Calculated properties

Calculations on Na3Sb2Ti in Ibam with r2SCAN yield a crystallographic density Dx of 3.46 g/cc, a decomposition energy (negative if stable) of 26 meV/atom and a cohesive energy Ec of 2.74 eV/atom.
With r2SCAN, we obtain for O3PbTc in Fd-3m a crystallographic density Dx of 8.41 g/cc, a cohesive energy Ec of 5.00 eV/atom and a N(EF) of 0.20 per eV per atom.
Calculations on CrLi4MnO6 in C2 with r²SCAN+U yield a V/N of 8 Å3/atom.
With r²SCAN+rVV10, we obtain for AsMn2NaTe in P2/m a V/N of 24 Å3/atom.
Calculations on Cl4CsMn in R-3 with r²SCAN+U+rVV10 yield a largest site-resolved magnetic moment of 3.77 Bohr magnetons, a magnetic polarization J of 0.27 T and an energy gain of the FM state over the most stable alternative spin configuration of 26 meV per magnetic atom.
Calculations on TiSiO4 (titanium orthosilicate) in I4_1/amd with r²SCAN+U yield a crystallographic density Dx of 3.99 g/cc and a decomposition energy (negative if stable) of 118 meV/atom.
Calculations on KMo3Te3F in P63/m with r²SCAN+rVV10 yield an E_f of -0.8 eV/atom.
Calculations on C2LaLiO6 in C2/c with r2SCAN yield a crystallographic density Dx of 3.90 g/cc, a decomposition energy (negative if stable) of -20 meV/atom and a cohesive energy Ec of 6.12 eV/atom.
Calculations on NO2Rb2Ta in Cmcm with HSEsol yield a net spin moment of 0.0 Bohr magnetons per atom.
Calculations on Li2Mn2O12S3 in Cm with r²SCAN+U yield a largest site-resolved magnetic moment of 4.25 Bohr magnetons, a magnetic polarization J of 0.00 T and an energy gain of the FM state over the most stable alternative spin configuration of -3 meV per magnetic atom.
Calculations on Ca2Au4CdSn in Amm2 with r2SCAN yield an incompressibility of 72 GPa.
Calculations on B6Co2V in P6/mmm with r2SCAN yield a largest site-resolved magnetic moment of 1.64 Bohr magnetons, a magnetic polarization J of 0.00 T, an absolute spin polarisation at the Fermi level of 0.0 % and an energy gain of the FM state over the most stable alternative spin configuration of -136 meV per magnetic atom.
With r²SCANh, we obtain for La2MoO6 in I-42m an E_f of -3.1 eV/atom.
With r2SCAN, we obtain for KP2S7V in C2 a net spin moment of 0.0 Bohr magnetons per atom.
With r²SCAN+rVV10, we obtain for Ag2HgSiTe4 in I-42m a V/N of 31 Å3/atom.
Calculations on InLiMg2 in Cmcm with r2SCAN yield an E_f of -0.2 eV/atom.